BLYP predicts that an aluminum atom occupying a tin lattice site in SrLa2SnO6 [P21/c, monoclinic] (1 in 4) (remark: doubtful: it includes the strain energy of another functional's geometry) has a ΔE_sub of -2.54 eV.
r2SCAN predicts that a hafnium atom occupying a tin lattice site in Sr2SnO4 [Cmce, orthorhombic] (1 in 4) has a ΔE_sub of -5.69 eV.
r2SCAN predicts that a molybdenum atom occupying a chromium lattice site in Ba2ZrCrO6 [Fm-3m, cubic] (1 in 4) (remark: doubtful) has a ΔE_sub of -2.20 eV.
r2SCAN gives P substituting for O (next to 2 Ca and 3 In) in CaIn2O4 [Cmcm] (1 in 16) a ΔE_sub of 6.49 eV.
r2SCAN predicts that a molybdenum atom occupying an antimony lattice site in PtSbSe [P3m1, trigonal] (1 in 9) has a ΔE_sub of 1.40 eV.
PET-OMat-S (machine-learned potential) gives a bismuth atom occupying a selenium lattice site in Zn3S2Se [P3m1, trigonal] (1 in 4) a ΔE_sub of 2.98 eV.
PBEsol gives a scandium atom occupying a tantalum lattice site in β-Ta2N (1 in 18) a ΔE_sub of -0.84 eV.
HSE06 predicts that Ag substituting for Pt in PtPd2Al [I4/mcm] (1 in 8) has a ΔE_sub of 0.60 eV.
PBEsol gives a sulfur atom occupying an oxygen lattice site (site 1 of 3) in Ba2Hf3O8 [C2/m, monoclinic] (1 in 16) a ΔE_sub of 2.87 eV.
BEEF-vdW predicts that Na substituting for Ca in Ca2RuZn3 [R-3m] (1 in 8) has a ΔE_sub of 0.61 eV.
HSE06 predicts that a selenium atom occupying a tellurium lattice site in Sc6IrTe2 [P31m, trigonal] (1 in 12) has a ΔE_sub of -0.97 eV.
BEEF-vdW gives Mo substituting for Ti in ZrTiTa2N4 [Pmm2] (1 in 4) (remark: doubtful: it includes the strain energy of another functional's geometry) a ΔE_sub of 2.69 eV.
r2SCAN predicts that Cd substituting for Sc in ScAu [Pm-3m] (1 in 16) has a ΔE_sub of 0.75 eV.
rVV10 predicts that a scandium atom occupying a tantalum lattice site (next to 5 Se and 1 Te) in Ta2W2Se7Te [Pm, monoclinic] (1 in 4) has a ΔE_sub of -0.56 eV.
MACE-MPA-0 (machine-learned potential) predicts that Fe substituting for In in InSiTe3 [P-31m] (1 in 6) (remark: doubtful: it includes the strain energy of another functional's geometry) has a ΔE_sub of 1.33 eV.
PBEsol gives a phosphorus atom occupying a sulfur lattice site in ZnGa2S4 [P-42m, tetragonal] (1 in 16) a ΔE_sub of 2.03 eV.